DFT results

According to PBEsol, trigonal silver aluminium sulfide in P3m1 (-0.75% uniaxial strain along [0001]) has a transverse wave speed c_T in a polycrystalline solid of 2.714 km s⁻¹ and an elastic-constant Debye temperature T_D of 346.9 K.
At the PET-OMAD-S (machine-learned potential) level, tetragonal SnSiC2 in P-4m2 shows a transverse wave speed c_T in a polycrystalline solid of 4.257 km s⁻¹ and an elastic-constant Debye temperature T_D of 600.5 K.